Simulation summary

| Compound | Case | Method | Remark | Result |
|---|---|---|---|---|
| O-transfer step from adsorbed MoO2Br2 to the Mo(321) surface, MoO2Br2* → MoOBr2* + O* | - | harmonic transition-state theory on rev-vdW-DF2 | this method missed its lab check on barriers; a pose with a barely broken bond is lower; it probably has a faster way to split; further bonds break past the saddle | base-10 logarithm of the per-site reverse rate constant in s⁻¹ at 300 °C and unit coverages 8.8 |
| the reaction Ru(cymene)(chd)* → Ru(cyclo[C(C(CH3)2)CHCHC(CH3)CHCH])(chd)* + H* on Ru(10-11) | chd: 1,3-cyclohexadiene, cymene: p-cymene | harmonic transition-state theory on RPBE//rev-vdW-DF2 | - | base-10 logarithm of the per-site reverse rate constant in s⁻¹ at 300 °C and unit coverages -6.6; log10 of the reactive sticking coefficient at 300 °C -16.1 |